{"formula": "gas-phase dissociation Co(CO)2(NO)(PMe3)⁺ → Co(CO)2(PMe3) + NO⁺", "xc": "ωB97M-V//ωB97X-D3(BJ)", "remark": "not checked against measurements; far from the other functionals; spin-contaminated", "E_diss at 0 K [eV]": 4.43}
{"formula": "amorphous oxide of In and Ga in the atomic ratio 2:1", "case": "O atom (neighbours In at 2.04 Å (which has 5 O), In at 2.15 Å (6 O), In at 2.31 Å (6 O)), quenched sample no. 3, free of defects, convolved with a 1 eV broadening function, energies calibrated on the observed peak of ZnO", "xc": "r²SCAN with a full core hole", "remark": "not checked against measurements; a learned potential made the glass", "X-ray absorption cross-section σ at O K-edge peak 1 of 3 [Mb]": 1.07, "oxygen K-edge photoabsorption cross section at peak 2 of 3 [Mb]": 0.69, "O K-edge XAS peak height (absolute cross section, 3rd of 3 peaks) [Mb]": 0.63}